Crystal; Case; Theory; Remark; s-like net spin within the atom's PAW radius [electrons]; p-projected spin density integrated over the atomic PAW sphere [electrons]; Spin-up minus spin-down d occupation in the atom's PAW sphere [electrons]
underdense amorphous InGaZnO4 of density 5.24 g/cm³; "Ga atom (neighbours O at 1.84, 1.86, 1.87 and 1.89 Å; nearest metal Ga at 3.07 Å; 6.39 Å from the defect) at an O vacancy holding one H (charge 0; as H on metal; the missing O was bonded to 1 In and 2 Zn; nearest metals Zn at 1.9 Å, In at 2.4 Å, Zn at 2.9 Å, Ga at 3.1 Å and Ga at 3.4 Å)"; LAK on r²SCAN geometries; "a learned potential made the glass; the structure isn't a minimum in HSE06; this form is never the stable one in HSE06"; 0.002; 0.002; 0.001